First-principles data

formula	space group	case	functional	remark	top optical phonon [cm-1]
monoclinic ordered PbTe0.5S2.5	C2/c	-	MACE-MPA-0 (machine-learned potential)	without LO-TO splitting	256
trigonal F6GdSc	P-3m1	-	SevenNet-l3i5+D3(BJ) (machine-learned potential)	without LO-TO splitting	584
rhombohedral ordered Mg0.75Zn0.25O	R-3m	+1% uniaxial strain along [11-20]	rigid-ion Morse (force field)	without LO-TO splitting	713
rhombohedral AlGa2O6Sc	R3	-	SevenNet-l3i5+D3(BJ) (machine-learned potential)	without LO-TO splitting	678